DFT results

Crystal & Space group & Method & Remark & Result & measured \\
\hline
TiAl3(112) (I4/mmm) on top of HfO2(10-1) (P21/c) & - & r2SCAN+rVV10 & - & shortest distance across the interface 1.88 Å; interfacial dipole energy 0.737 eV & - \\
AuSn4(001) (Ccce) on top of K2PdCl6(111) (Fm-3m) & - & r2SCAN+rVV10 & - & shortest distance across the interface 2.48 Å; interfacial dipole energy -1.74 eV & - \\
IrZr on amorphous HfSiO4 & - & r²SCAN & a learned potential made the glass; this method failed a lab check: effective work function on HfO₂ & effective metal work function 3.97 eV & - \\
Ir(111) (Fm-3m) on top of CaSnO3(0001) (R-3) & - & r2SCAN+rVV10 & - & shortest distance across the interface 2.95 Å; interfacial dipole energy 2.16 eV & - \\
Zr on AlSb(001) & - & r2SCAN with HSE06 band edges & this method failed a lab check: a barrier's change between two contacts on one III–V crystal; this method failed a lab check: a barrier's change between two nitrides or other such compounds on Si or Ge & n-type SBH 0.810 eV; p-type SBH 0.761 eV & - \\
CuAlS2(101) (I-42d) on top of Pb2ZrTiO6(100) (I4mm) [perovskite (110)] & - & r2SCAN+rVV10 & - & shortest distance across the interface 1.74 Å & - \\
I4/mmm In(101) on P21/c MoO2(100), fit 3 & - & r2SCAN+rVV10 & - & work of separation W_sep 0.960 J/m2; shortest distance across the interface 2.31 Å; work function difference (In minus MoO2) -0.334 eV & - \\
BaTiO3(110) (P4mm) on top of GdScO3(001) (Pnma) & - & r2SCAN+rVV10 & - & work of separation W_sep 2.78 J/m2; shortest distance across the interface 2.05 Å & - \\
Pt(111) (Fm-3m) on top of SmSI(0001) (R-3m) & - & r2SCAN+rVV10 & this method failed a lab check: work of separation & work of separation W_sep 0.512 J/m2 & - \\
cubic barium titanium oxide & - & r²SCAN & - & theoretical density 6.08 g/cm^3; signed distance to the hull of all other phases (positive above) 9 meV/atom; cohesion energy 6.43 eV atom⁻¹ & density 6 g/cm³ (cubic perovskite) \\
AlHf4N3 & P63/mmc, no. 194 & r²SCAN & - & in-plane strain for the best match to the ZnO(0001) substrate without symmetry breaking 1.5 %; minimal coincident interface area (MCIA) with ZnO(0001) at 2% tolerance 9.00 Å²; epitaxial strain on ZnO(0001) (best simple symmetry-preserving lattice match) 1.5 %; misfit strain for the best simple lattice match to ZnO(0001) 1.5 % & - \\
monolayer MgAl2Se4 stacked on monolayer WTeS & - & r2SCAN+rVV10 with HSE06 band edges & - & conduction-band edge of MgAl2Se4 above that of WTeS 1.09 eV & - \\
LiZnP(110) (F-43m) on top of BiScO3(010) (Cc) & - & r2SCAN+rVV10 & - & work of separation W_sep 1.09 J/m2; shortest distance across the interface 1.81 Å & - \\
Cmcm NiB(010) on F-43m BN(100) & - & r2SCAN+rVV10 with HSE06 band edges & this method failed a lab check: a barrier's change between two metals on one substrate & n-type SBH 4.26 eV; p-type SBH 1.53 eV & - \\
Dy(0001) (P63/mmc) on top of Mo(110) (Im-3m) & - & r2SCAN+rVV10 & - & work of separation W_sep 3.56 J/m2; shortest distance across the interface 2.77 Å; work function difference (Dy minus Mo) -1.32 eV & - \\
Au(100) (Fm-3m) deposited on Y2Si2O7(110) (C2/m) & - & r2SCAN+rVV10 with HSE06 band edges & this method failed a lab check: a barrier's change between two metals on one substrate & n-type SBH 3.20 eV; p-type SBH 3.42 eV & - \\